We ran RPBE on rescaled r2SCAN geometries on F trapped at a vacancy of Si in trimolybdenum silicide (Pm-3n) (F at a site neighboring 5 Mo) (remark: not checked against measurements) and found that its vacancy trapping energy of interstitial fluorine neglecting zero-point energy (positive when trapping is favorable) is 3.07 eV and its F–vacancy binding energy (relative to interstitial F, positive for attraction, with r2SCAN ZPE correction) is 3.09 eV.
We ran r2SCAN meta-GGA on F trapped at a vacancy of N in TaN (P-6m2) (F next to 6 Ta and 8 N) (remark: not checked against measurements) and found that its vacancy trapping energy of interstitial fluorine neglecting zero-point energy (positive when trapping is favorable) is 3.29 eV and its interstitial F–vacancy binding energy including zero-point energy (positive = attractive) is 3.35 eV.
When F trapped at a vacancy of Si in Ni3Si (Pm-3m) (F next to 12 Ni) is calculated with RPBE on rescaled r2SCAN geometries (remark: not checked against measurements; it has a very soft mode at the vacancy, so its vibrations are rough), the F–vacancy binding energy (relative to interstitial F, positive for attraction, with r2SCAN ZPE correction) is 2.75 eV.
We ran RPBE on rescaled r2SCAN geometries on F trapped at a vacancy of Si in nickel monosilicide (Pnma) (F at a site neighboring 3 Ni) (remark: not checked against measurements) and found that its vacancy trapping energy of interstitial fluorine neglecting zero-point energy (positive when trapping is favorable) is 2.16 eV and its F–vacancy binding energy (relative to interstitial F, positive for attraction, with r2SCAN ZPE correction) is 2.18 eV.
We ran PBEsol on rescaled r2SCAN geometries on F trapped at a vacancy in copper (Fm-3m) (F at a site neighboring 12 Cu) (remark: not checked against measurements; it has a very soft mode at the vacancy, so its vibrations are rough) and found that its F–vacancy binding energy (relative to interstitial F, positive for attraction, with r2SCAN ZPE correction) is 2.29 eV.
We ran RPBE on rescaled r2SCAN geometries on F trapped at a vacancy of N in hafnium(III) nitride (Fm-3m) (F at a site neighboring 6 Hf) (remark: not checked against measurements) and found that its vacancy trapping energy of interstitial fluorine neglecting zero-point energy (positive when trapping is favorable) is 2.22 eV and its F–vacancy binding energy (relative to interstitial F, positive for attraction, with r2SCAN ZPE correction) is 2.29 eV.
We ran r2SCAN+rVV10 on rescaled r2SCAN geometries on F trapped at a vacancy of Al in nickel monoaluminide (Pm-3m) (F adjacent to 2 Al, after one Ni hops from its regular site into the Al vacancy) (remark: not checked against measurements; the lone vacancy reconstructs, with one Ni atom moved from its own site to a site of Al) and found that its vacancy trapping energy of interstitial fluorine neglecting zero-point energy (positive when trapping is favorable) is 2.02 eV and its F–vacancy binding energy (relative to interstitial F, positive for attraction, with r2SCAN ZPE correction) is 2.04 eV.